{"formula": "Cu11Mn13O32 (copper manganese oxide)", "sg": "C2/m", "xc": "r2SCAN+U", "free path beyond which half of the heat is carried at 300 K by the Boltzmann equation in r2SCAN+U [nm]": 34.1, "share of the heat-carrying phonons' scattering that is by four-phonon collisions at 300 K by the Boltzmann equation in r2SCAN+U [%]": 7.0}
{"formula": "NiAu2GeO4", "sg": "P2/m", "xc": "r2SCAN+U", "free path beyond which half of the heat is carried at 300 K by the Boltzmann equation in r2SCAN+U [nm]": 61.9, "share of the heat-carrying phonons' scattering that is by four-phonon collisions at 300 K by the Boltzmann equation in r2SCAN+U [%]": 14.5}
{"formula": "La4Cu3MoO12", "sg": "P21/m", "xc": "r2SCAN+U", "free path beyond which half of the heat is carried at 300 K by the Boltzmann equation in r2SCAN+U [nm]": 20.5, "share of the heat-carrying phonons' scattering that is by four-phonon collisions at 300 K by the Boltzmann equation in r2SCAN+U [%]": 19.1}
{"formula": "MgNi2F6 (magnesium nickel fluoride)", "sg": "P-31m", "xc": "r2SCAN+U", "free path beyond which half of the heat is carried at 300 K by the Boltzmann equation in r2SCAN+U [nm]": 23.0, "share of the heat-carrying phonons' scattering that is by four-phonon collisions at 300 K by the Boltzmann equation in r2SCAN+U [%]": 6.0}
{"formula": "Bi3FeMo2O12", "sg": "C2/c", "xc": "r2SCAN+U", "free path beyond which half of the heat is carried at 300 K by the Boltzmann equation in r2SCAN+U [nm]": 18.6, "share of the heat-carrying phonons' scattering that is by four-phonon collisions at 300 K by the Boltzmann equation in r2SCAN+U [%]": 7.4}
{"formula": "Li4GaCr3O8 (lithium gallium chromium oxide)", "sg": "P2/m", "xc": "r2SCAN+U", "free path beyond which half of the heat is carried at 300 K by the Boltzmann equation in r2SCAN+U [nm]": 27.9, "share of the heat-carrying phonons' scattering that is by four-phonon collisions at 300 K by the Boltzmann equation in r2SCAN+U [%]": 9.6}
{"formula": "Li4Mn3O8 (lithium manganese oxide)", "sg": "R-3m", "xc": "r2SCAN+U", "free path beyond which half of the heat is carried at 300 K by the Boltzmann equation in r2SCAN+U [nm]": 31.5, "share of the heat-carrying phonons' scattering that is by four-phonon collisions at 300 K by the Boltzmann equation in r2SCAN+U [%]": 5.6}
{"formula": "CoTi2O2(PO4)2", "sg": "P2_1/c", "xc": "r2SCAN+U", "free path beyond which half of the heat is carried at 300 K by the Boltzmann equation in r2SCAN+U [nm]": 24.6, "share of the heat-carrying phonons' scattering that is by four-phonon collisions at 300 K by the Boltzmann equation in r2SCAN+U [%]": 8.7}
{"formula": "Mg2MnF6 (magnesium manganese fluoride)", "sg": "P-31m", "xc": "r2SCAN+U", "free path beyond which half of the heat is carried at 300 K by the Boltzmann equation in r2SCAN+U [nm]": 21.3, "share of the heat-carrying phonons' scattering that is by four-phonon collisions at 300 K by the Boltzmann equation in r2SCAN+U [%]": 6.7}
{"formula": "BaMn2O(PO4)2", "sg": "C2", "xc": "r2SCAN+U", "free path beyond which half of the heat is carried at 300 K by the Boltzmann equation in r2SCAN+U [nm]": 13.5, "share of the heat-carrying phonons' scattering that is by four-phonon collisions at 300 K by the Boltzmann equation in r2SCAN+U [%]": 14.4}
{"formula": "huebnerite MnWO4", "xc": "r2SCAN+U", "free path beyond which half of the heat is carried at 300 K by the Boltzmann equation in r2SCAN+U [nm]": 20.9, "share of the heat-carrying phonons' scattering that is by four-phonon collisions at 300 K by the Boltzmann equation in r2SCAN+U [%]": 5.1, "share of the lattice thermal conductivity in r2SCAN+U at 300 K that is left in grains of 50 nm [%]": 65.5}
{"formula": "BiFe(BO3)2", "sg": "R-3", "xc": "r2SCAN+U", "free path beyond which half of the heat is carried at 300 K by the Boltzmann equation in r2SCAN+U [nm]": 25.1, "share of the heat-carrying phonons' scattering that is by four-phonon collisions at 300 K by the Boltzmann equation in r2SCAN+U [%]": 8.2}
{"formula": "MgNiMn3O8 (magnesium nickel manganese oxide)", "sg": "R-3m", "xc": "r2SCAN+U", "free path beyond which half of the heat is carried at 300 K by the Boltzmann equation in r2SCAN+U [nm]": 63.2, "share of the heat-carrying phonons' scattering that is by four-phonon collisions at 300 K by the Boltzmann equation in r2SCAN+U [%]": 3.4}
{"formula": "Ca6MnAl(BO3)6", "sg": "P-1", "xc": "r2SCAN+U", "free path beyond which half of the heat is carried at 300 K by the Boltzmann equation in r2SCAN+U [nm]": 6.6, "share of the heat-carrying phonons' scattering that is by four-phonon collisions at 300 K by the Boltzmann equation in r2SCAN+U [%]": 16.9}
{"formula": "MnPd3O6", "sg": "Cmmm", "xc": "r2SCAN+U", "free path beyond which half of the heat is carried at 300 K by the Boltzmann equation in r2SCAN+U [nm]": 104.1, "share of the heat-carrying phonons' scattering that is by four-phonon collisions at 300 K by the Boltzmann equation in r2SCAN+U [%]": 5.8, "rise in the lattice thermal conductivity in r2SCAN+U at 300 K with one isotope of each element [%]": 2.76}
{"formula": "Cu2NiTeO6", "sg": "I212121", "xc": "r2SCAN+U", "free path beyond which half of the heat is carried at 300 K by the Boltzmann equation in r2SCAN+U [nm]": 11.3, "share of the heat-carrying phonons' scattering that is by four-phonon collisions at 300 K by the Boltzmann equation in r2SCAN+U [%]": 20.7}